crystal & symmetry & case & method & remark & result & observed \\
\hline
CaF$_2$ (calcium fluoride) & Fm$\bar{3}$m, no. 225 & +3.38% shear deformation between [001] and [110] & vdW-DF & - & energy difference ΔE with respect to the unstrained lattice 1.507 meV/atom; shear stress σ$_s$ 0.988 GPa & - \\
montroydite (HgO) & Pnma & +1% biaxial strain in the (001) plane & GW (G0W0@r2SCAN) & - & theoretical bandgap 2.67 eV & unstrained HgO (montroydite, Pnma): band gap 1.9 eV \\
Mg2Ag2Ga2Se3S3 & P1 & - & PBEsol & - & orientationally averaged effective hole mass (harmonic average) 0.902 m_e; G$_{VRH}$ 16.57 GPa; aggregate Young's modulus Y (VRH) 45.45 GPa; highest zone-center phonon frequency of the computed cell 380.8 cm^-1; ΔH$_{mix}$ relative to MgAgGaSe$_3$ (Cm) and MgAgGaS$_3$ (Cm) 4.235 meV/atom; Hill-averaged Poisson ratio 0.371 & - \\
AgSSeY & R3m, no. 160 & - & TASK & - & theoretical bandgap 2.78 eV & - \\
BaSrPdPtH8 & Cm & - & LDA & - & theoretical bandgap 1.53 eV & - \\
MgTiO3 & R32 & - & PBEsol & - & electron band mass 1.80 m_e & - \\
Ni$_2$P$_2$Sc & I4/mmm, no. 139 & - & HSE06 & doubtful: it includes the strain energy of another functional's geometry & formation energy -1.06 eV/atom & - \\
BiIrS & Pca2$_1$, no. 29 & - & rev-vdW-DF2 & doubtful: it includes the strain energy of another functional's geometry & formation energy -0.22 eV/atom & - \\
Cu$_2$MgSe$_4$Si & Pmn2$_1$, no. 31 & +4.5% shear deformation between [010] and [100] & PBEsol & doubtful & average ε$_∞$ 8.444; long-wavelength refractive index n$_∞$ averaged over polarisation directions 2.906 & - \\
Al$_2$Hf$_3$W & P$\bar{3}$m1, no. 164 & - & MACE-MPA-0 (machine-learned potential) & - & formation energy -0.25 eV/atom & - \\
Ca6SiGeO2 & Imm2 & - & LDA & - & ΔH$_{mix}$ relative to Ca$_3$SiO (Imma) and Ca$_3$GeO (Imma) 0.013 meV/atom & - \\
MgSbS2I & C2/m & - & vdW-DF & - & formation energy -0.99 eV/atom & - \\
SrCdSn2O6 & R3 & - & PBEsol & - & formation energy -1.92 eV/atom & - \\
MoO3 & P63 & +2.4% biaxial strain in the (10-10) plane & r²SCAN & - & c 4.740 Å; calculated density 4.718 g/cm³; average distance from each atom to its closest neighbor 1.755 Å; minimum distance from Mo to its nearest neighbors 1.752 Å; largest Mo–ligand distance in the first coordination shell 1.759 Å; lattice strain perpendicular to the (10$\bar{1}$0) planes -1.084 % & unstrained MoO3 (orthorhombic, Pnma): density 4.69 g/cm³ \\
ordered Ba$_{0.5}$Ca$_{0.5}$HfO$_3$ & Imm2, no. 44 & using the SrCaHf$_2$O$_6$ cell parameters & DD-PBE0 & - & theoretical lowest direct band-gap energy E$_{dir}$ 6.359 eV & - \\
Ga2SSeTe & Cm & - & LDA & - & theoretical lowest direct band-gap energy E$_{dir}$ 0.557 eV & - \\
GeSb2S4 & R-3m & - & rVV10 & - & volume 24.0 Å^3/atom & - \\
CaCu$_2$Ga$_2$Sc & P$\bar{3}$m1, no. 164 & - & MACE-MPA-0 (machine-learned potential) & - & c$_{44}$ 26.73 GPa; Hill-averaged Poisson ratio 0.235; polycrystalline longitudinal elastic wave velocity v$_l$ 4.429 km/s; S-wave velocity of the polycrystalline material 2.607 km/s; Debye temperature Θ$_D$ from the average sound velocity 322.2 K & - \\
Mg2GaGe & C2 & - & LDA & - & D(E) averaged from about 0.4 eV below to about 0.4 eV above E$_F$ 0.218 states/eV per atom & - \\
GeF$_4$ (germanium tetrafluoride) & I$\bar{4}$3m, no. 217 & - & r2SCAN+D3(BJ) & without LO-TO splitting & highest Γ-point phonon frequency 753 cm^-1 & - \\
CMo$_2$N$_2$Ti & I4mm, no. 107 & - & PET-OMAD-S (machine-learned potential) & without LO-TO splitting & highest Γ-point phonon frequency 619 cm^-1 & - \\
CuNiV$_2$ & P4/mmm, no. 123 & - & SG4 & - & D(E) averaged from about 0.2 eV below to about 0.2 eV above E$_F$ 0.991 states/eV per atom; average electron speed at the Fermi level 3.330 10⁵ m/s & - \\
Al$_3$Ir$_2$Rh & P4/mmm, no. 123 & - & rSCAN & - & D(E) averaged from about 0.2 eV below to about 0.2 eV above E$_F$ 0.212 states/eV per atom & - \\
S (sulfur) & Cmcm, no. 63 & - & rVV10 & - & lowest zone-centre optic mode frequency (negative when imaginary) 62.68 cm^-1 & - \\